| formula | space group | functional | net magnetic moment [μB/atom] |
|---|---|---|---|
| Cl14Cs6Mn3 | P3, #143 | r2SCAN+U+rVV10 | 0.57 |